First-principles data

crystal	system	theory	remark	result
non-crystalline SiOCN with 11 atom % H (represented by Si40O40N18C10H14)	reaction Si-C + CH3OH → Si-OCH3 + H-C of one molecule with one Si-C bond, 1.98 Å bond (chosen for low TS and low product), Si attacked with 2 O, 1 N and 1 C neighbours, leaving C with 2 H and 2 Si neighbours at 97°, 109° and 140° to the bond	PBE0-D3(BJ) on r2SCAN+rVV10 geometries	the glass is a bond-switching model	computed electronic gap of the cell at k = 0 before the gas molecule enters 6.46 eV; computed Γ-point band gap of the supercell in the pre-reaction complex 6.50 eV; computed supercell bandgap at the Γ point in the transition state 5.98 eV; computed E_g(Γ) of the product cell 6.56 eV
CF2 on alpha-cristobalite SiO2(101) bearing 4.9 surface OCH3 groups per nm²	coverage 0.61 per nm², reacted: C2H3F2 (with CH3 from the surface, on O)	ωB97M-V//r2SCAN+rVV10	not checked against measurements; other products may be lower	reactive adsorption energy relative to the gas-phase molecule (negative = exothermic) -3.54 eV